Task: estimate the PBE0-D3(BJ)/SMD//B3LYP-D4 result for the aqueous cleavage of the Si-N bond of Si(NH2)3-NH2 (a cluster model of silicon nitride) by H2O2 (keeping its O-O bond) (extra explicit waters: 3, etchant: 1 M, mechanism: associative) (remark: this method missed its lab check; the change with temperature is unreliable; ωB97M-V's Si-N barriers are far below those from measured etch rates).
Answer: log10 k (Eyring, per bond, k in s⁻¹, 80 °C, 1 M etchant) 4.1

Task: estimate the harmonic transition-state theory on optB88-vdW//rev-vdW-DF2 result for the Langmuir–Hinshelwood step cyclo[CCHCHCHCHCH](a) + O(a) → cyclo[CCCHCHCHCH](a) + OH(a) over Ru(101̄1) (remark: the same calculation in rev-vdW-DF2 missed its lab check on barriers).
Answer: 200 °C forward rate constant per site at unit coverages, log10(k/s⁻¹) -2.2, 300 °C forward rate constant per site at unit coverages, log10(k/s⁻¹) 0.5, 400 °C forward rate constant per site at unit coverages, log10(k/s⁻¹) 2.5 and log10(k_rev/s⁻¹) at 300 °C, per site at unit coverages 3.4

Task: estimate the PBEsol ΔSCF on r²SCAN+rVV10 geometries result for an I atom (in HfI4; bonded to Hf; one of 3 alike) of reacted HfI4 (inserted into a surface Si-O bond) on dried amorphous SiO2, with strained, exposed Si and 1.4 free OH per nm² (coverage 0.69 per nm²) (remark: its lab check passed, but had no case like this; one small patch, and a learned potential made the glass; the surface is metastable, as it has a lower form; other products may be lower).
Answer: I 3d5/2 XPS binding energy referred to the vacuum level of the surface before adsorption and calibrated to a single measured peak 625.34 eV

Task: estimate the r2SCAN result for a Ga atom (bonded to 4 O; 2.82 Å from the defect) at interstitial H (charge -1; as a hydroxyl; nearest metals Ga at 2.3 Å, Zn at 2.5 Å, Ga at 2.7 Å, Ga at 2.8 Å and Zn at 3.0 Å) in low-density amorphous InGaZnO₄ (4.75 g/cm³) (remark: not checked against measurements; a learned potential made the glass; it may ionize in a larger cell; metals trap two of the electrons, and in HSE06 such forms are almost never as stable as charge +1; includes a lasting rearrangement of the glass; without the cell's charged background, about 0.2 eV higher per unit of positive charge; with the core hole its sign may differ).
Answer: initial-state gallium 1s core-electron binding energy minus its mean value in the film without defects -0.21 eV and defect-induced initial-state shift in the Ga 1s binding energy of the same atom -0.21 eV

Task: estimate the rev-vdW-DF2 result for Me-amd* + SiH₂* formation from SiH₂N(C(CH₃)(NCH₃))(CH₃)* on (111)-oriented, Si-terminated CoSi₂ (Me-amd: N,N'-dimethylacetamidinate) (remark: not checked against measurements).
Answer: reaction energy for separately adsorbed reactants and products 0.28 eV

Task: estimate the r2SCAN result for interstitial C in Ir [Fm-3m] (most stable site, C next to 6 Ir, C taken from CH4 with release of H2) (remark: this method missed its lab check on heats of solution).
Answer: energy of solution ΔE_sol (ZPE not included) 4.11 eV and ZPE-corrected solution energy 3.55 eV

Q: What does ωB97M-V/SMD//B3LYP-D4 with no outer waters give for [Mn(C₆H₄N₃)(H₂O)₅]+ (solvent: water) (octahedral, sextet, ligand bound by 1 ring N; ligand, in any protonation state: benzotriazole) (remark: a structure keeps a stray imaginary mode)?
A: The HOMO level is -8.536 eV, the E(LUMO) (may correspond to a diffuse state) is 0.479 eV, the gas-to-solution transfer energy (continuum solvent model) is -318.0 kJ mol⁻¹ and the electric dipole moment μ (centre-of-mass origin) is 15.06 D.

Task: estimate the r2SCAN result for missing O atom near the interface of amorphous ZrO₂ with amorphous Al₂O₃ (a-Al₂O₃ side, 0.5 Å from interface 2, local coordination 2 Al + 1 Zr) (remark: one site in one model; a nearby site is lower; a lower state of another sort isn't counted; a lower structure may be missing; the same calculation in HSE06 missed its lab check).
Answer: effective correlation energy U_eff at charge state +1 0.21 eV

Task: estimate the ωB97X-D3(BJ) result for gaseous SnCl3(OSiH3) (name: trichloro(siloxo)tin).
Answer: tin–chlorine distance (centre to ligand) 2.275 Å, tin–oxygen distance 1.914 Å, θ_Cl-Sn-Cl 110 °, Cl-Sn-O bond angle (min.) 108 ° and widest angle at tin between Sn–Cl and Sn–O bonds 109 °

Task: estimate the rev-vdW-DF2 result for the loss of one H atom from adsorbed CH₃C(N)NH to the Al/Co-terminated CoAl(110) surface, leaving CH₃C(N)N* and H* (remark: not checked against measurements).
Answer: reaction energy for separately adsorbed reactants and products -0.29 eV

Task: estimate the r2SCAN result for polar orthorhombic (Pca21) ZrO₂ with K on 6.25% of the cation sites and compensating vacancies on 4.69% of the O sites (unstressed, disorder represented by a single Zr₃₀K₂O₆₁ quasirandom cell) (remark: not checked against measurements; a more distorted form of the stress-free polar phase is lower).
Answer: ε_∞ (mean) 4.85

Q: What does HSE06 give for Clᵢ in cassiterite (O₂Sn) (remark: a lower state may be missing; the host's gap may be too narrow; this method missed its lab check)?
A: The trap level E_t − E_v (+3/+1) is 0.88 eV, the trap depth E_c − E_t (+3/+1) is 1.99 eV, the trap level E_t − E_v (+1/-1) is 2.50 eV and the trap depth E_c − E_t (+1/-1) is 0.37 eV.

Task: estimate the rev-vdW-DF2 result for bond cleavage in SiH₄* giving SiH₃* + H* on Si-terminated C54-TiSi₂(111) after preadsorption of 8.8 Br atoms nm⁻² (slab area 1.36 × 10⁻¹⁴ cm² per cell) (remark: the layer has a lower arrangement that the search missed; the barrier may be too high, as the path starts above the reactants' lowest state; the surface itself rearranges; counts from the reactant's rearranged layer; the top may be too high, as its layer is in a higher form than the reactant's; the search may have missed a lower arrangement of the layer; may include a further rebuilding of the surface; the layer is metastable).
Answer: r(Si···H) of the scissile bond in the transition structure 1.72 Å, magnitude of the imaginary frequency at the transition state in the rigid-slab approximation 166 cm^-1, net Bader charge of the adsorbate at the transition state -0.15 e and zero-point energy contribution to the forward activation barrier -0.03 eV

Q: What does rev-vdW-DF2 give for SiF₃I on the mixed cobalt/silicon-terminated CoSi (100) surface?
A: The nearest surface Co distance from adsorbate I is 2.60 Å, the intramolecular F–Si bond length of the adsorbed species is 1.58 Å and the intramolecular Si–I bond length of the adsorbed species is 2.46 Å.

Task: estimate the r²SCAN+rVV10 result for adsorbed HfCl₄ on the Si₀.₅Ge₀.₅(100)-2×1 surface with singly H-terminated dimers (one H per dimer atom) (molecular adsorption, coverage 0.82 nm⁻²) (remark: one random arrangement of the alloy).
Answer: minimum Hf-H distance between adsorbate Hf and surface H 2.31 Å and largest Hf-Cl bond length change, adsorbed minus free molecule 0.024 Å

Q: What does scalar-relativistic r²SCAN give for a neutral Ar atom interacting with a neutral Hf atom in vacuum (ΔE = E_pair − ΣE_atom, lowest electronic state identified) (remark: not checked against measurements)?
A: The interatomic potential at 0.7 Å is 563.9 eV, the interatomic potential at 0.8 Å is 346.3 eV and the interatomic potential at 0.9 Å is 216.7 eV.

Task: estimate the r²SCAN ΔSCF on r²SCAN+rVV10 geometries result for an F atom (bonded to 3 Co of the surface; one of 2 alike) of reacted SF6 (split into F4S (on Co) and 2 × F (on Co)) on bare Co(0001) surface (surface coverage 1.19 nm⁻²) (remark: not checked against measurements; other products may be lower).
Answer: F 1s BE shift (after adding the work function of the surface without adsorbates, reference: F attached to S in SF₆ vapor) -6.03 eV, F 1s binding-energy shift excluding final-state relaxation, relative to F bound to S in gaseous SF₆ and aligned to the vacuum level by adding the adsorbate-free work function -1.77 eV and electronic relaxation part of the work-function-corrected fluorine 1s XPS shift vs. F attached to S in SF₆ vapour (Φ of the adsorbate-free surface added) -4.26 eV

Task: estimate the a collision-limit estimate on ωB97M(2)//PBE0-D3(BJ) result for the gas-phase reaction SeMe(OEt) → SeMe + OEt (remark: not checked against measurements).
Answer: log10 of the upper limit to the high-pressure-limit rate constant (s⁻¹) at 200 °C -6.5, log10 of the upper limit to the high-pressure-limit rate constant (s⁻¹) at 300 °C -2.1 and log10 of the upper limit to the high-pressure-limit rate constant (s⁻¹) at 400 °C 1.0

Task: estimate the r²SCAN+rVV10 on rescaled PBEsol geometries result for the (855) facet of Mo [Im3̄m, no. 229] (vicinal to (211), no surface reconstruction) (remark: not checked against measurements).
Answer: vacuum work function 4.11 eV
In experiments on Mo (bcc, Im-3m), the work function is 4.3 eV (approximate).

Task: estimate the scalar-relativistic r²SCAN result for a neutral Nb atom interacting with a neutral Ru atom in vacuum (in the lowest electronic state located).
Answer: gap from the lowest to the next electron configuration found with the atoms 0.3 Å apart 0.33 eV, gap from the lowest to the next electron configuration found with the atoms 0.35 Å apart 0.78 eV, gap from the lowest to the next electron configuration found with the atoms 0.4 Å apart 0.20 eV, gap from the lowest to the next electron configuration found with the atoms 0.45 Å apart 0.13 eV, gap from the lowest to the next electron configuration found with the atoms 0.5 Å apart 0.33 eV and gap from the lowest to the next electron configuration found with the atoms 0.6 Å apart 0.72 eV

Task: estimate the r2SCAN result for the 18 Ga atoms in amorphous In-Ga-O with In:Ga = 3:1 (quenched sample no. 4, free of defects) (remark: not checked against measurements; a learned potential made the glass).
Answer: mean Ga 1s core-level binding-energy shift in the initial-state approximation for the 10 sites bonded to 4 O, with respect to the mean of all Ga sites 0.05 eV and mean Ga 1s core-level binding-energy shift in the initial-state approximation for the 7 sites bonded to 5 O, with respect to the mean of all Ga sites -0.09 eV

Q: What does r²SCAN+rVV10 give for initially bare rutile-phase TiO₂(110) with O replaced by F (2 F per O) at an areal density of 2.6 O nm⁻² (periodic surface cell, 1.15 nm² in area) (remark: from a provisional projection; sensitive to the slab's thickness)?
A: The bond-averaged F-Ti ICOHP for added F atoms with Ti coordination number 2 is -3.27 eV and the mean ICOBI per F–Ti bond, added F with 2 Ti neighbors is 0.39.

Task: estimate the LDA result for polar Pca2₁ ZrO₂ with cation-site fractions of 6.25% Ga and 6.25% Nb (fully relaxed at zero stress, one Zr₂₈Ga₂Nb₂O₆₄ special quasirandom structure, uniform switching path that exchanges the polar and spacer layers) (remark: not checked against measurements).
Answer: E_reversed − E_initial (dopants fixed in place) 8.7 meV per formula unit and ferroelectric polarization P_s along c, half of the total reversal 2P_s 52.4 μC cm⁻²

Q: What does PBEsol + dilute-defect thermodynamics give for Al₃Zr [I4/mmm, no. 139] (ZrAl3-type (D0_23), 0.2 at.% Zr-rich) (remark: the same calculation in r2SCAN missed its lab check on diffusion in compounds; a lower path may exist)?
A: The total effective activation energy Q_c for diffusion parallel to the c axis by the Al antisite/vacancy defect pair at 300 °C, sum of formation and migration terms is 10.99 eV, the effective activation energy for divacancy-mediated diffusion along the c axis at 300 °C (formation + migration) is 6.67 eV, the effective diffusion activation energy, interstitial Al, c direction, 300 °C, including formation and migration contributions is 4.11 eV and the effective diffusion activation energy, interstitial Zr, c direction, 300 °C, including formation and migration contributions is 6.69 eV.

Q: What does HSE06 give for the Ge_Si–V_C complex in 4H-CSi [P6₃mc, no. 186] (4H polytype, charge -1, spin 1/2, on the hexagonal site of C and the hexagonal site of Si, about C1 symmetry, nucleus: Si with 3 C at 1.88 to 1.91 Å, with the most spin) (remark: the isotropic part lacks core polarization)?
A: The isotropic HFCC of ²⁹Si is -441 MHz and the silicon-29 dipolar hyperfine coupling constant (A∥ − A_iso)/2 is -45.5 MHz.

Task: estimate the r²SCAN+rVV10 result for wurtzite Al₀.₈₃Sc₀.₁₇N with 33.3% Ga on the cation sublattice (unstressed, disorder represented by a single Al₂₄Ga₁₆Sc₈N₄₈ quasirandom cell).
Answer: c-axis longitudinal speed of sound under open-circuit conditions 8.79 km/s

Task: estimate the r²SCAN-D4//ωB97X-D3(BJ) result for an intermediate in the gas-phase ligand-exchange reaction MoO₂Br₂ + BH₃ → MoH(O)₂Br + BH₂Br (singlet, whose only reacting bonds are the old Mo-Br and the new Mo-H, off the path) (remark: not checked against measurements).
Answer: enthalpy minus the summed enthalpies of the isolated reactants, all at 298 K -76.9 kJ mol⁻¹

Q: What does HSE06-D3(BJ)//r²SCAN+rVV10 give for the reaction H* + H* → H2(g) (recombinative desorption) with one atom from each of two neighbouring top atoms that aren't dimerised (SiH-H and GeH-H) on H-covered Si(001)-2×1 (2.36 nm² cell) (remark: r2SCAN+rVV10 missed its lab check on barriers; a lower path may exist)?
A: The activation energy is 2.37 eV and the reverse reaction barrier relative to the adsorbed product state is 2.34 eV.

Task: estimate the ωB97M-V//ωB97X-D3(BJ) result for the gas-phase dissociation NHBr⁻ (in loosely held pieces) → NBr⁻ (as loosely held pieces) + H (remark: not checked against measurements).
Answer: D(0 K) 3.79 eV

Task: estimate the harmonic transition-state theory on RPBE//rev-vdW-DF2 result for the elementary step SiH₄(ads) + F(ads) → SiH₃(ads) + HF(ads) on the Si-terminated (101̄2) surface of TaSi₂ (remark: the surface itself rearranges; the barrier may be far too high, as the path may not begin at the reactant's lowest pose).
Answer: 200 °C forward rate constant per site at unit coverages, log10(k/s⁻¹) -5.2, 300 °C forward rate constant per site at unit coverages, log10(k/s⁻¹) -2.0, 400 °C forward rate constant per site at unit coverages, log10(k/s⁻¹) 0.2 and log10(k_rev/s⁻¹) at 300 °C, per site at unit coverages 3.3

Q: What does RPBE//rev-vdW-DF2 give for an adlayer of Me-amd on Si-terminated IrSi(011) (axes b < a < c) (1.57 nm² cell, Me-amd: N,N'-dimethylacetamidinate) (remark: not checked against measurements)?
A: The average formation energy ΔE_form per adsorbed species at 0.6 adsorbates/nm², with gaseous CH₄, NH₃ and H₂ as references is 4.25 eV, the average formation energy ΔE_form per adsorbed species at 1.3 adsorbates/nm², with gaseous CH₄, NH₃ and H₂ as references is 4.33 eV, the average formation energy ΔE_form per adsorbed species at 1.9 adsorbates/nm², with gaseous CH₄, NH₃ and H₂ as references is 4.49 eV, the average formation energy ΔE_form per adsorbed species at 2.5 adsorbates/nm², with gaseous CH₄, NH₃ and H₂ as references is 4.59 eV, the average formation energy ΔE_form per adsorbed species at 3.2 adsorbates/nm², with gaseous CH₄, NH₃ and H₂ as references is 5.13 eV and the average formation energy ΔE_form per adsorbed species at 3.8 adsorbates/nm², with gaseous CH₄, NH₃ and H₂ as references is 5.63 eV.

Task: estimate the LDA on r²SCAN+rVV10 geometries result for a substrate-free ZrO₂ film 6 cation layers thick, cut parallel to the (100) plane of the antipolar Pbca crystal (2 adsorbed HF per face per 27 Å² surface unit cell, indices based on a 10.1 × 5.3 × 5.1 Å unit cell) (remark: not checked against measurements; sensitive to the arrangement of H).
Answer: abs. face-to-face vacuum-level offset 0.00 eV